DFT results

WAlS₄ [Cmmm, orthorhombic], shear strain of +3.6% between the [100] and [001] directions by MACE-MPA-0 (machine-learned potential) -> lowest ω_opt(Γ) (< 0 if imaginary) -108.6 1/cm
TlSe-type InGaTe₂ by vdW-DF3-opt1 (remark: without LO-TO splitting) -> maximum zone-center phonon frequency (no LO-TO splitting) 217 1/cm